Computed values

- adsorbate-free W (110) facet, surface W atom (bonded to 10 W, and to 2 Cl of the adsorbate; 0.1 Å above the adsorbate-free surface's top heavy atom) beside reacted PCl3 (split into P (on W) and 3 × Cl (on W)), surface concentration Γ = 0.88 nm⁻²: r2SCAN+rVV10 (remark: other products may be lower) shortest bond length W-W 2.74 Å, longest bond length W-W 3.16 Å, bond length W-Cl (to the adsorbate) 2.60 Å
- RhCl(PF3) + HF → RhHClF(PF3) (gas phase, oxidative addition): transition-state theory with Eckart tunneling on CCSD(T)//ωB97X-D3(BJ) (remark: the same calculation in ωB97M-V missed its lab check on rates; needs a change of spin, so may be far slower; another path, which needs no crossing of spins, may set the rate; may be far slower at low pressure; its basis overbinds saddles with such heavy atoms, so the barrier is probably too low) log10 of the rate constant in cm³ molecule⁻¹ s⁻¹ (100 °C, singlet path, high-pressure limit) -15.1, log10 of the rate constant in cm³ molecule⁻¹ s⁻¹ (200 °C, singlet path, high-pressure limit) -14.7, log10 of the rate constant in cm³ molecule⁻¹ s⁻¹ (300 °C, singlet path, high-pressure limit) -14.4, log10 of the rate constant in cm³ molecule⁻¹ s⁻¹ (400 °C, singlet path, high-pressure limit) -14.2